TASK predicts that a neutral Si_Ir center in tetragonal IrSi3Th in I4mm (25-atom simulation cell) has a density of states within about 0.4 eV of the Fermi level of 0.364 states/eV per atom.
DFT (PBEsol) gives monoclinic InIr in C2/m a lattice constant a of 13.05 Å, a lattice constant b of 4.441 Å, a lattice constant c of 7.414 Å, a density of 14.20 g/cm³, a mean distance to the nearest neighbour of 2.699 Å and a β of the conventional cell of 123.3 °.
DFT (PBEsol) predicts that the (110) surface of Fe5AlSi4 in P4/mmm (7.8 Å film) has a surface energy of 2.34 J/m2.
HISS gives the (10-11) surface of Ti3Al in P63/mmc (13.5 Å film) a calculated band gap of 0.00 eV. In experiments on bulk Ti3Al (P63/mmc), the band gap is 0 eV (metallic, no gap).
DFT (PBEsol) gives the monoclinic Pb3Se2Te (110) surface in P2/m (t_film = 7.6 Å) an ionization potential of 4.86 eV.
r2SCAN meta-GGA predicts that Cu substituting for Pt (site 1 of 4) in RuPt9Pd2 in P4/mmm (1 in 18) has a density of states within about 0.4 eV of the Fermi level of 1.296 states/eV per atom.
r2SCAN meta-GGA predicts that Ta substituting for Zn in wurtzite ZnS in P63mc (1 in 18) (remark: doubtful: the moment doesn't fit the electron count, so bands are partly filled on this k-mesh) has a calculated widest gap near the Fermi level of 1.747 eV and a calculated gap between filled and empty levels of 0.000 eV. In the lab, undoped ZnS (2H, P63mc) shows a band gap of 3.89 eV.
LAK predicts that monoclinic Mg4STe3 in Cm has a hole mass (harmonic mean over directions) of 0.572 m_e and an energy of mixing from MgTe and MgS in the P63mc structure of 51.35 meV/atom.
HSE06 hybrid DFT gives the tetragonal Al3CuRh2 (101) surface in P4/mmm (t_film = 11.2 Å) a work function of 4.04 eV.
HSE06 hybrid DFT predicts that orthorhombic AlAsGa2Sb2 in C222 has a calculated widest gap near the Fermi level of 0.964 eV and a calculated gap between filled and empty levels of 0.964 eV.
MVS predicts that the (10-10) surface of KPbBi in P63mc (16.1 Å film) has a work function of 3.46 eV.
MACE-MPA-0 (machine-learned potential) predicts that Sn substituting for Sb in Y3SbO7 in Cmcm (1 in 4) has a substitution energy of 0.13 eV.
r2SCAN meta-GGA gives a neutral O vacancy in Cs5AgO2Te in P4/mmm (36-atom cell) a mean outward shift of the defect site's first shell of neighbours of 0.044 Å and a largest shift of a host atom of 0.255 Å.
HISS gives the (101) surface of CrSi in P4/nmm (10.3 Å film) a work function of 4.96 eV. In the lab, CrSi (P213) shows a work function of 3.47 eV (298 K).
r²SCAN-L predicts that a Pb_Ta center in monoclinic C4Ta2Ti3 in C2/m (1/6 substitution) (remark: doubtful: it includes the strain energy of another functional's geometry) has a substitution energy of 5.10 eV.
HSE06 hybrid DFT predicts that a Sb_Ga center in delafossite CuGaO2 in R-3m (x_Sb = 14.3%) has a lattice constant a of 3.066 Å, a lattice constant c of 17.23 Å, a mean distance from the doped site to its 6 nearest neighbours of 2.240 Å and a change in volume per atom of 5.887 %.
r2SCAN meta-GGA predicts that a Ta_Yb center in tetragonal In5RhYb in P4/mmm (1/4 substitution) (remark: doubtful) has a density of states within about 0.4 eV of the Fermi level of 0.780 states/eV per atom.
DFT-LDA predicts that SrPtCu4 in P-6m2 has a density of states within about 0.4 eV of the Fermi level of 0.287 states/eV per atom.
r2SCAN meta-GGA predicts that rhombohedral CoFe4Ga2 in R-3m (remark: doubtful) has a formation energy of -0.10 eV/atom.
r2SCAN meta-GGA predicts that a Zn_Al center in tetragonal Ag2AlGaSe4 in I-4 (1/4 substitution) has a lattice constant a of 6.000 Å, a lattice constant c of 10.97 Å, a mean distance from the doped site to its 4 nearest neighbours of 2.435 Å and a change in volume per atom of -0.121 %.
HSE06 hybrid DFT predicts that an Al_Pb center in tetragonal CaPb4S5 in I4/m (1/12 substitution) has a calculated widest gap near the Fermi level of 1.684 eV and a calculated gap between filled and empty levels of 0.000 eV.
r2SCAN meta-GGA predicts that an As_Sb center in orthorhombic In4N2PSb in Amm2 (1/4 substitution) has a lattice constant a of 3.760 Å, a lattice constant b of 7.962 Å, a lattice constant c of 11.50 Å, a mean distance from the doped site to its 4 nearest neighbours of 2.563 Å and a change in volume per atom of -2.533 %.
DFT (PBEsol) gives a neutral Se_Au center in cubic Au3Se4Ta in P-43m (vs. pure elements, 32 atoms/cell) a formation energy of 2.55 eV.
DFT (PBEsol) gives the (010) surface of Al2SSe2 in Imm2 (11.3 Å film) an ionization potential of 6.20 eV.